Br loss from SiBrCl2* to give SiCl2* and Br* on Si-terminated C49-TiSi2(021) (a axis shortest, b axis longest) / harmonic transition-state theory on rev-vdW-DF2 (remark: this method missed its lab check on barriers) / lg(k_fwd/s⁻¹) at 200 °C 8.4 / lg(k_fwd/s⁻¹) at 300 °C 9.2 / lg(k_fwd/s⁻¹) at 400 °C 9.8 / log10 of the reverse reaction rate per site in s⁻¹ at unit coverages and 300 °C 3.0
MoO2Cl2 adsorbed on bare wurtzite-phase ZnO(10-10), coverage 0.75 per nm², intact / rev-vdW-DF2//r2SCAN+rVV10 (remark: not checked against measurements; partly dissociated, with a bond stretched by over 18%; at best metastable, as a reacted form is lower in r2SCAN+rVV10) / binding energy to the surface (negative if bound) -2.37 eV